Computed values

A sheet of WMoSSe3 (P21/m) (1 layer) was studied in PBEsol (remark: doubtful), where its E_vac − E_CBM equals 4.0 eV.

monoclinic PbCdSnSe3 (C2) was studied in PBEsol (remark: doubtful: it relaxed to a cell whose proportions differ from the given one's by over 8%), where its theoretical band gap equals 0.0 eV.

Sn substituting for In in Pd8In2Bi (Cmmm) (1 in 6) was studied in BEEF-vdW, where its electronic density of states near the Fermi level (within about 0.4 eV) equals 0.379 states/eV per atom.

Within BEEF-vdW, a (100)-oriented surface of orthorhombic YbAu3 (Pmmn) (4.9 Å thick layer) (remark: doubtful: it includes the strain energy of another functional's geometry) is found to have a γ_surf of 0.6 J/m^2.

orthorhombic In5Sb2PS3 (Pmm2) was studied in TM (remark: doubtful: it includes the strain energy of another functional's geometry), where its formation energy referenced to the Pmm2 phases of In5Sb3S3 and In5P3S3 equals 16.88 meV atom⁻¹.

Neutral Pt on the Sc site (Pt_Sc) (site 2 of 2) in tetragonal Sc3HfPt12 (P4/mmm) (relative to the pure elements, supercell of 32 atoms) was studied in PBEsol, where its energy of formation equals 4.8 eV.

Within vdW-DF, a (101)-oriented surface of tetragonal Y4Sc3 (I4/mmm) (3.4 Å thick layer) (remark: doubtful: it includes the strain energy of another functional's geometry) is found to have a γ_surf of 1.2 J/m^2.

The (11-20) surface of TiCoAl2 (R-3m) (4.1 Å film) was studied in HSE06, where its magnetic moment per atom equals 0.8 Bohr magnetons per atom.

Ag substituting for Fe (next to 8 Fe) in Fe9PtNi2 (P4/mmm) (1 in 18) was studied in r2SCAN, where its electronic density of states near the Fermi level (within about 0.4 eV) equals 0.812 states/eV per atom, its spin polarization ratio near the Fermi energy equals -68.69 % and its max. atomic spin moment ms equals 2.990 Bohr magnetons.

Within LDA, a sheet of NbSe2Cl2 (P-1) (1 layer) is found to have a theoretical band gap of 1.2 eV.

Within PET-MAD-S 1.6 (machine-learned potential), triclinic Ag5AuSn4Sb4 (P-1) (remark: doubtful: the cells may differ in a second way, such as a distortion that only some of them made, so their differences needn't come from the stated change) is found to have a mean atomic volume of 24 A^3/atom.

Within HSEsol, a (100)-oriented surface of orthorhombic Ir5Pt (Cmmm) (3.8 Å thick layer) is found to have a theoretical band gap of 0.0 eV.